Simulation summary

Cd2BiCl (R3m, rhombohedral) | PBE+D3(BJ) | mean density of states in a window of roughly ±0.2 eV centred on EF: 0.199 states/eV per atom | average Fermi velocity: 3.751 10⁵ m/s | elastic constant C11: 34.65 GPa | elastic constant C12: 47.23 GPa | elastic constant C13: 11.62 GPa | elastic constant C33: 14.89 GPa